amorphous InGaZnO4 with a low mass density of 4.75 g cm⁻³, In atom (bonded to 4 O; to 5 O without the defect; 3.73 Å from the defect) at an O vacancy holding two H (charge +2; as one H on metal and a hydroxyl; the missing O was bonded to 1 In, 1 Ga and 1 Zn; nearest metals Ga at 1.8 Å, In at 2.1 Å, Zn at 2.6 Å, Ga at 3.1 Å and Zn at 3.8 Å); r2SCAN (remark: such values missed their lab check, which had only other elements; a learned potential made the glass; the sign means little, as η is near 1); ¹¹⁵In NMR quadrupolar coupling parameter C_Q -298 MHz; asymmetry η_Q of the quadrupole coupling tensor 0.94
amorphous In-Ga-O with In:Ga = 1:2, In atom (with a share of the trapped electrons; neighbours O at 2.10, 2.17, 2.18, 2.23 and 2.38 Å; nearest metal Ga at 3.06 Å; 2.55 Å from the defect) at interstitial H (charge -1; as a hydroxyl; nearest metals Ga at 2.5 Å, In at 2.6 Å, Ga at 2.7 Å, In at 2.7 Å and In at 3.5 Å); r2SCAN (remark: such values missed their lab check, which had only other elements; a learned potential made the glass; metals trap two of the electrons, and in HSE06 such forms are almost never as stable as charge +1; includes a lasting rearrangement of the glass); ¹¹⁵In NMR quadrupolar coupling parameter C_Q -149 MHz; asymmetry η_Q of the quadrupole coupling tensor 0.68
amorphous indium gallium zinc oxide with an atomic ratio of In:Ga:Zn = 5:1:3, In atom (bonded to 6 O at 2.15 to 2.23 Å), undefected host, quenched structure no. 1; r2SCAN (remark: such values missed their lab check, which had only other elements; a learned potential made the glass); ¹¹⁵In NMR quadrupolar coupling parameter C_Q -79 MHz; asymmetry η_Q of the quadrupole coupling tensor 0.46
amorphous In-Ga-O with In:Ga = 2:1, In atom (bonded to 4 O and 1 H; to 6 O without the defect; 2.01 Å from the defect) at an O vacancy holding one H (charge +1; as H on metal; the missing O was bonded to 1 In and 2 Ga; nearest metals Ga at 2.1 Å, Ga at 2.5 Å, In at 3.1 Å, Ga at 3.2 Å and Ga at 3.6 Å); LAK on r²SCAN geometries (remark: such values missed their lab check, which had only other elements; a learned potential made the glass; the sign means little, as η is near 1); ¹¹⁵In NMR quadrupolar coupling parameter C_Q 265 MHz
amorphous In-Zn-O with In:Zn = 1:1, In atom (bonded to 5 O and 1 H; to 6 O without the defect; 2.03 Å from the defect) at an O vacancy holding one H (charge -1; as H on metal; the missing O was bonded to 2 In and 1 Zn; nearest metals In at 1.9 Å, Zn at 2.1 Å, In at 2.2 Å, In at 3.2 Å and Zn at 3.6 Å); LAK on r²SCAN geometries (remark: such values missed their lab check, which had only other elements; a learned potential made the glass; the structure isn't a minimum in HSE06; it may ionize in a larger cell; metals trap two of the electrons, and in HSE06 such forms are almost never as stable as charge +1); ¹¹⁵In NMR quadrupolar coupling parameter C_Q 152 MHz
amorphous In-Zn-O with In:Zn = 2:1, In atom (bonded to 4 O; 3.08 Å from the defect) at an O vacancy holding two H (charge 0; as two H on metals; the missing O was bonded to 4 In; nearest metals In at 2.1 Å, In at 2.2 Å, In at 2.7 Å, In at 3.0 Å and In at 3.5 Å); LAK on r²SCAN geometries (remark: such values missed their lab check, which had only other elements; a learned potential made the glass; the structure isn't a minimum in HSE06); ¹¹⁵In NMR quadrupolar coupling parameter C_Q -229 MHz
amorphous indium gallium zinc oxide with an atomic ratio of In:Ga:Zn = 4:1:1, In atom (bonded to 5 O; 2.56 Å from the defect) at interstitial H (charge -1; as H on metal; nearest metals In at 1.9 Å, In at 2.2 Å, In at 2.5 Å, In at 2.6 Å and Zn at 3.2 Å); LAK on r²SCAN geometries (remark: such values missed their lab check, which had only other elements; a learned potential made the glass; usually not the lowest form at this charge; includes a lasting rearrangement of the glass; the sign means little, as η is near 1); ¹¹⁵In NMR quadrupolar coupling parameter C_Q -262 MHz
amorphous indium gallium zinc oxide with an atomic ratio of In:Ga:Zn = 4:2:3, In atom (bonded to 5 O; 3.87 Å from the defect) at an O vacancy holding one H (charge +1; as H on metal; the missing O was bonded to 2 In and 2 Zn; nearest metals Zn at 1.8 Å, Zn at 1.9 Å, In at 2.0 Å, In at 2.6 Å and In at 3.7 Å); r2SCAN (remark: such values missed their lab check, which had only other elements; a learned potential made the glass); ¹¹⁵In NMR quadrupolar coupling parameter C_Q 217 MHz; asymmetry η_Q of the quadrupole coupling tensor 0.43
amorphous In-Ga-Zn oxide (In:Ga:Zn = 3:1:1), In atom (with a share of the trapped electrons; neighbours O at 2.12, 2.17, 2.19, 2.36 and 2.41 Å; nearest metal In at 3.04 Å; 3.37 Å from the defect) at interstitial H (charge -1; as a hydroxyl; nearest metals In at 2.5 Å, In at 2.6 Å, In at 2.7 Å, Zn at 2.8 Å and In at 2.8 Å); HSE06 on r²SCAN geometries (remark: such values missed their lab check, which had only other elements; a learned potential made the glass; metals trap two of the electrons, and in HSE06 such forms are almost never as stable as charge +1; includes a lasting rearrangement of the glass); ¹¹⁵In NMR quadrupolar coupling parameter C_Q -228 MHz; asymmetry η_Q of the quadrupole coupling tensor 0.27
amorphous In2O3 (a-In2O3), In atom (bonded to 6 O; 3.61 Å from the defect) at an O vacancy (charge +2; the missing O was bonded to 3 In; nearest metals In at 2.5 Å, In at 2.9 Å, In at 3.2 Å, In at 3.6 Å and In at 3.8 Å); HSE06 on r²SCAN geometries (remark: such values missed their lab check, which had only other elements; a learned potential made the glass; includes a lasting rearrangement of the glass; the sign means little, as η is near 1); ¹¹⁵In NMR quadrupolar coupling parameter C_Q -159 MHz
amorphous In-Zn-O with In:Zn = 1:5, In atom (bonded to 5 O; 3.13 Å from the defect) at interstitial H (charge +1; as a hydroxyl; nearest metals Zn at 2.4 Å, Zn at 2.4 Å, Zn at 2.6 Å, Zn at 2.7 Å and Zn at 2.7 Å); HSE06 on r²SCAN geometries (remark: such values missed their lab check, which had only other elements; a learned potential made the glass); ¹¹⁵In NMR quadrupolar coupling parameter C_Q 178 MHz
amorphous indium gallium zinc oxide with an atomic ratio of In:Ga:Zn = 3:1:2, In atom (bonded to 5 O; 3.82 Å from the defect) at an O vacancy holding one H (charge +1; as H on metal; the missing O was bonded to 3 In; nearest metals In at 2.0 Å, In at 2.0 Å, In at 2.2 Å, Ga at 3.5 Å and Zn at 3.7 Å); LAK on r²SCAN geometries (remark: such values missed their lab check, which had only other elements; a learned potential made the glass); ¹¹⁵In NMR quadrupolar coupling parameter C_Q 256 MHz
amorphous In-Zn oxide (In:Zn = 5:1), In atom (neighbours O at 1.97, 2.00, 2.03 and 2.22 Å; nearest metal In at 3.00 Å; 2.42 Å from the defect) at an O vacancy (charge +2; the missing O was bonded to 1 In and 2 Zn; nearest metals In at 2.4 Å, Zn at 2.4 Å, Zn at 2.7 Å, In at 3.6 Å and In at 3.7 Å); LAK on r²SCAN geometries (remark: such values missed their lab check, which had only other elements; a learned potential made the glass); ¹¹⁵In NMR quadrupolar coupling parameter C_Q 488 MHz; asymmetry η_Q of the quadrupole coupling tensor 0.72
amorphous indium gallium zinc oxide with an atomic ratio of In:Ga:Zn = 2:1:3, In atom (bonded to 5 O; 3.14 Å from the defect) at an O vacancy (charge +2; the missing O was bonded to 1 In and 2 Zn; nearest metals Zn at 2.2 Å, Zn at 2.3 Å, In at 2.4 Å, Zn at 3.1 Å and In at 3.1 Å); LAK on r²SCAN geometries (remark: such values missed their lab check, which had only other elements; a learned potential made the glass); ¹¹⁵In NMR quadrupolar coupling parameter C_Q -272 MHz
amorphous indium gallium zinc oxide with an atomic ratio of In:Ga:Zn = 1:2:1, In atom (with a share of the trapped electrons; neighbours O at 2.10, 2.30, 2.37 and 2.59 Å; nearest metal In at 2.76 Å; 1.81 Å from the defect) at an O vacancy (charge 0; the missing O was bonded to 3 In; nearest metals In at 1.8 Å, In at 2.0 Å, In at 2.6 Å, Ga at 3.4 Å and Ga at 4.0 Å); LAK on r²SCAN geometries (remark: such values missed their lab check, which had only other elements; a learned potential made the glass; includes a lasting rearrangement of the glass); ¹¹⁵In NMR quadrupolar coupling parameter C_Q -369 MHz; asymmetry η_Q of the quadrupole coupling tensor 0.49
amorphous indium gallium zinc oxide with an atomic ratio of In:Ga:Zn = 2:1:2, In atom (bonded to 6 O; 2.80 Å from the defect) at interstitial H (charge -1; as a hydroxyl; nearest metals Zn at 2.4 Å, Ga at 2.5 Å, Ga at 2.6 Å, In at 2.8 Å and Ga at 2.8 Å); r2SCAN (remark: such values missed their lab check, which had only other elements; a learned potential made the glass; the structure isn't a minimum in HSE06; it may ionize in a larger cell; metals trap two of the electrons, and in HSE06 such forms are almost never as stable as charge +1; includes a lasting rearrangement of the glass); ¹¹⁵In NMR quadrupolar coupling parameter C_Q 185 MHz; asymmetry η_Q of the quadrupole coupling tensor 0.79
amorphous In-Ga-Zn oxide (In:Ga:Zn = 2:1:1), In atom (bonded to 5 O at 2.03 to 2.31 Å), defect-free, quenched sample 1; HSE06 on r²SCAN geometries (remark: such values missed their lab check, which had only other elements; a learned potential made the glass); ¹¹⁵In NMR quadrupolar coupling parameter C_Q -123 MHz
amorphous indium gallium zinc oxide with an atomic ratio of In:Ga:Zn = 5:1:6, In atom (bonded to 7 O; 3.89 Å from the defect) at an O vacancy holding two H (charge 0; as two H on metals; the missing O was bonded to 1 In and 3 Zn; nearest metals Zn at 1.9 Å, Zn at 1.9 Å, In at 2.1 Å, Zn at 2.2 Å and In at 3.6 Å); LAK on r²SCAN geometries (remark: such values missed their lab check, which had only other elements; a learned potential made the glass); ¹¹⁵In NMR quadrupolar coupling parameter C_Q 224 MHz